{"formula": "an O vacancy near the interface of amorphous Al2O3 on ZnO(11-20)", "case": "2.3 Å into the ZnO from interface 1, at a site bonded to 4 Zn", "xc": "HISS", "remark": "one site in one model; shallow levels aren't counted", "stable charge state at the VBM of ZnO [e]": 2, "lowest-energy charge state with the Fermi level at the ZnO CBM [e]": 0.00}